First-principles data

* oxygen vacancy with 2 neighboring O replaced by 2 N near the interface between amorphous SiO2 and amorphous InGaZnO4 (model 2), 3.2 angstroms inside the InGaZnO4 (amorphous) from interface 1: r2SCAN (remark: one site in one model; the glass itself may hold the carrier; a nearby site is lower; a lower state of another sort isn't counted; the defect moves or rebonds away from this site; includes a wider rearrangement of the stack; an unsure charge correction; the same calculation in HSE06 missed its lab check) +4/0 CTL referenced to the VBM of amorphous InGaZnO4 1.41 eV